Calculated properties

c-Si, Cd_Si, 1 in 54 by r²SCAN+rVV10 (remark: doubtful) => substitution energy E_sub 2.4 eV
alpha-Si3N4 in P31c, Cd_Si (site 2 of 2), 1 in 12 by DFT (r2SCAN) => a-axis lattice constant 7.977 Å, c-axis length 5.636 Å, ⟨d⟩ from the doped site to its 4 NNs 2.090 Å, volume change per atom 5.351 %
LiSrBi in Pnma, Na substituting for Sr, 1 in 8 by DFT (r2SCAN) => substitution energy E_sub 1.6 eV
ScO2 in C2/m by DD-r²SCANH => calculated largest energy gap near the Fermi level 6.150 eV, calculated HOMO-LUMO gap 6.150 eV
Na5AuBr2Cl2 in C2/m by DFT (PBEsol) => volume 24 Å³/atom
In4Te3S in Pm by DFT (PBEsol) => mean separation ⟨d⟩ between sulfur and its 3 closest neighbors 2.615 Å, mean separation ⟨d⟩ between tellurium and its 3 closest neighbors 2.945 Å
AlB3N2P2 in Cm, ultrathin sheet, 2 layers by r²SCAN+D3(BJ) => cleavage energy Ecl 0.4 J/m²
Ru2Pd2SbAs in P-4m2 by r²SCAN+SOC => density of states within about 0.4 eV of the Fermi energy 0.549 states/eV per atom, E_mix (ref. RuPdSb and RuPdAs, both F-43m) 9.195 meV atom⁻¹
NaInGe in F-43m, Ge_i^0, 24-atom cell by DFT (r2SCAN) => maximum host-atom displacement Δr_max 0.099 Å
Al6N5As in R3 by hybrid DFT (HSE06) => calculated largest energy gap near the Fermi level 3.221 eV, calculated HOMO-LUMO gap 3.221 eV
Cs2CaCl2I2 in I4/mmm, (100) surface, 8.1 Å film by r²SCAN+D4 => γ_surf 0.2 J/m²
Pd5AuCu2 in I4/mmm by DFT (LDA) => density of states within about 0.4 eV of the Fermi energy 0.908 states/eV per atom
CoPt3 in P-6m2, Mn_Co, 1 in 9 by DFT (r2SCAN) (remark: doubtful) => total spin moment per cell 28.98 Bohr magnetons
HfW2TiO8 in Imm2, Hf_W^0 (site 1 of 2), 36-atom cell, from the pure elements by DFT (PBEsol) => energy of formation -4.8 eV
alpha-Al2O3 in R-3c, Pt substituting for Al, 1 in 16 by DFT (r2SCAN) => total spin moment per cell 0.999 Bohr magnetons, highest spin magnetic moment among all atomic sites 0.631 Bohr magnetons
FeCoPt4Ni2 in I4/mmm, (100) surface, 5.7 Å film by HSE12s (remark: doubtful) => vacuum work function 4.8 eV
V5Co in Cmmm, (010) surface, 12.2 Å film by DFT (PBEsol) => vacuum work function 4.9 eV
BeCd3Te2Se2 in Cmm2 by r²SCAN-L => formation enthalpy -0.6 eV per atom
Ba2CdH6 in I4/mmm, V_H^0 (2-fold site), 36-atom cell by hybrid DFT (HSE06) => calculated HOMO-LUMO gap 0.000 eV
TaMo3Ge4Si4 in Pm by optB88-vdW => density of states within about 0.4 eV of the Fermi energy 0.221 states/eV per atom
Ti5TaRu6 in Immm by DFT (r2SCAN) (remark: doubtful: the average over energy may be far from the value at the Fermi level itself, and can even change the other way) => density of states within about 0.4 eV of the Fermi energy 0.387 states/eV per atom
CaSn2P2 in R-3m by r²SCAN+rVV10 => volume 24 Å³/atom
Al4NP2As in Cm by DFT (PBEsol) => a-axis lattice constant 12.27 Å, b 3.709 Å, c-axis length 6.418 Å
La5YSb6 in C2/m, (010) surface, 6.8 Å film by hybrid DFT (HSE06) (remark: doubtful) => density of states within about 0.2 eV of the Fermi energy 0.322 states/eV per atom
KCdBiCl6 in P312, (11-20) surface, 6.9 Å film by DFT (r2SCAN) => γ_surf 0.2 J/m²
NbSnS3Se in P3m1, P_S (site 6 of 6), 1 in 18 by HISS => density of states within about 0.4 eV of the Fermi energy 0.277 states/eV per atom
TiO2-II in Pbcn, Rh_Ti, 1 in 8 by hybrid DFT (HSE06) => substitution energy E_sub 7.8 eV
Mg2OsRuO8 in P2 by SOGGA (remark: doubtful: it includes the strain energy of another functional's geometry) => formation enthalpy -1.5 eV per atom
Ba2AuGa3Ge4 in P-4m2, V_Ga^0 (5-fold site), 40-atom cell by r²SCAN+SOC => density of states within about 0.4 eV of the Fermi energy 0.330 states/eV per atom
MoPd3 in I4/mmm, (100)-oriented surface, 5.7 Å film by DFT (PBEsol) => γ_surf 2.4 J/m²
TiCu3Al2 in P63/mmc, (10-10)-oriented surface, 7.1 Å film by DFT (r2SCAN) => vacuum work function 4.3 eV
SrY4In5 in P4/mmm by hybrid DFT (HSE06) => calculated band gap 0.0 eV